GaCoTi4 in #124 by DFT-r2SCAN → electronic density of states at the Fermi level N(EF) 1.17 per eV per atom
AlGaAg in #107 by DFT-r2SCAN → electronic density of states at the Fermi level N(EF) 0.36 per eV per atom
SnPd8Fe2 in #12 by DFT-r2SCAN → electronic density of states at the Fermi level N(EF) 0.51 per eV per atom
RhAg3Br2F6 in #12 by DFT-r2SCAN → electronic density of states at the Fermi level N(EF) 0.37 per eV per atom
Zn4CrSc in #216 by DFT-r2SCAN → electronic density of states at the Fermi level N(EF) 0.22 per eV per atom
Ga3Zn4AuCa2 in #115 by DFT-r2SCAN → electronic density of states at the Fermi level N(EF) 0.39 per eV per atom
Y4CTe3 in #65 by r2SCAN+rVV10 → electronic density of states at the Fermi level N(EF) 0.32 per eV per atom
Ir5RhTi2 in #38 by DFT-r2SCAN → electronic density of states at the Fermi level N(EF) 0.70 per eV per atom
Sn3Ta2Sc4C3 in #15 by DFT-r2SCAN → electronic density of states at the Fermi level N(EF) 0.35 per eV per atom
AgPd8Y3 in #160 by DFT-r2SCAN → electronic density of states at the Fermi level N(EF) 0.49 per eV per atom
Au2RhMn in #119 by DFT-r2SCAN → electronic density of states at the Fermi level N(EF) 0.58 per eV per atom
Rh4ZrMgSc2 in #166 by DFT-r2SCAN → electronic density of states at the Fermi level N(EF) 0.26 per eV per atom